Calculated properties

Ba2Ni2In3 (C2/m) | r2SCAN | small-sphere absorption in water over the 400–700 nm range: 21 μm²/μm³ | small-sphere absorption in water over the 700–1350 nm range: 7.1 μm²/μm³